Calculated properties

[TASK] interstitial H near the a-SiO2/a-InGaZnO4 interface, depth of 0.6 Å in amorphous SiO2 from interface 2, 1 O neighbor(s) in charge state +1, 1 Si neighbor(s) in charge state -1 (remark: one site in one model; shallow levels aren't counted; its depth differs with its charge): q(E_F = E_VBM), a-InGaZnO4 = 1 e, stable charge state with the Fermi level at the conduction band minimum of a-InGaZnO4 = -1 e
[HISS] an O vacancy with added Se near the interface of amorphous Al2O3 on amorphous InGaZnO4, 0.6 Å into the amorphous Al2O3 from interface 1 (remark: one site in one model; shallow levels aren't counted; the passivant doesn't stay bonded at the defect; includes a wider rearrangement of the stack; its depth differs with its charge): q(E_F = E_VBM), a-InGaZnO4 = 4 e, stable charge state with the Fermi level at the conduction band minimum of a-InGaZnO4 = 0.00 e